DFT results

formula; symmetry; case; method; remark; result
GaAlB2As3P; Pm; -; SCAN; doubtful: it includes the strain energy of another functional's geometry; GaAlB2P4–GaAlB2As4 mixing energy (Pm endmembers as reference) -31.42 meV/atom
CoBiTe; Pmn2_1; -; PBEsol; -; compression modulus 99 GPa
Hf4TeS; Amm2; -; r²SCAN; -; "a-axis length 12.34 Å; lattice parameter b 3.461 Å; c lattice constant 6.000 Å; ρ 11.32 g/cm³; average nearest-neighbor distance 2.786 Å; average distance d_avg from Te to the 6 nearest atoms 2.915 Å"
ScInGaN3; P3m1; at 12 gigapascals; GW (G0W0 from HSE06); -; calculated Eg (direct) 3.422 eV
AlGa3Te6; P1; -; PBEsol; doubtful; static dielectric constant ε0 14.4
AlGaNP; P1; -; PET-MAD-S 1.6+D3(BJ) (machine-learned potential); -; formation energy from the elements -0.60 eV atom⁻¹
TiMn7Ge4; C2/m; -; PET-OMat-S (machine-learned potential); -; mean atomic volume 13.7 Å^3/atom
VNbC2; R-3m; -; LDA; -; "D(E) averaged from about 0.2 eV below to about 0.2 eV above EF 0.429 states/eV per atom; average electron speed at the Fermi level 4.914 10⁵ m/s"